Calculated properties

crystal	space group	case	theory	result	lab value
NbO6ScSr2	C2/m, monoclinic	-	MACE-MPA-0 (machine-learned potential)	incompressibility 143 GPa	-
Ir3O8Si	Immm, orthorhombic	-	DFT-LDA	density of states N(E) averaged over approximately E_F ± 0.4 eV 0.394 states/eV per atom	-
BBr3	P63/m	at 8 GPa	r2SCAN+D3(BJ)	theoretical energy band gap 3.31 eV	-
AsMg2Ni3	R-3m, rhombohedral	-	HSEsol	theoretical energy band gap 0.00 eV	-
Ir5Ta3Ti3W	Cmm2, orthorhombic	10 GPa	r2SCAN+rVV10+SOC	density of states N(E) averaged over approximately E_F ± 0.4 eV 0.584 states/eV per atom	-
Au3InSb2	Cmcm, orthorhombic	uniaxial strain ∥ [100]: +2%, transverse dimensions constant	HSE06 hybrid DFT	density of states N(E) averaged over approximately E_F ± 0.4 eV 0.315 states/eV per atom	-
ordered CaIn0.8Al0.2	P4/mmm, tetragonal	lattice parameters set to Ca5Mg4Al values	DFT-LDA	theoretical energy band gap 0.00 eV	-
Be4FeGe	F-43m	-	DFT-LDA	volume 8.5 Å^3/atom	-
magnetite (Fe3O4)	Fd-3m, cubic	sheared by +4.5% between the [110] and [001] axes	DFT (PBEsol)	density of states N(E) averaged over approximately E_F ± 0.4 eV 0.507 states/eV per atom; spin polarization near the Fermi level -66.90 %; maximum atom-resolved spin moment 3.534 μ_B; strain energy per atom 3.928 meV per atom; τ 2.763 GPa	unstrained Fe3O4 (Fd-3m): ordered moment = 3.7 μB (powder, for Fe, 298 K, B (octahedral) site, room temperature uncertain)
Co2Pt4AuCu	P4mm	-	EAM (force field)	softest optical mode frequency at q = 0 (negative if unstable) 42.13 cm⁻¹	-
CoNi3Ru4	Imm2, orthorhombic	5 GPa	BEEF-vdW	density of states N(E) averaged over approximately E_F ± 0.2 eV 1.131 states/eV per atom; spin polarization near the Fermi level -4.15 %; maximum atom-resolved spin moment 1.040 μ_B	-
Mn4Fe2AlGa	Pmmm	-	PET-OMat-S (machine-learned potential)	volume 12.3 Å^3/atom	-